Q: What does HSE06 ΔSCF on r2SCAN+rVV10 geometries give for a surface Zn atom (bonded to 3 O, and to O of the adsorbate; 1.5 Å below the adsorbate-free surface's top heavy atom) beside the adsorbed product of the step O-Sn(iPr)(NMe2)2* + H2O → O-Sn(iPr)(NMe2)(OH)* + HNMe2 (earlier: Sn(iPr)(NMe2)3 binds at O-H and loses NMe2 as HNMe2) on hydroxylated wurtzite ZnO(0001) (5.6 bridging OH/nm²) (θ = 0.92 nm⁻²) (remark: its lab check passed, but had no case like this; the slab has an unscreened polarization field; the slab's own field lowers the top's lines by roughly 0.2 eV against the substrate's; its calibration, in a metal, may not carry over; the product may have lower forms)?
A: The Zn 2p3/2 core-level binding energy (CLBE, from the surface's pre-adsorption vacuum level, aligned to one measured peak) is 1024.00 eV.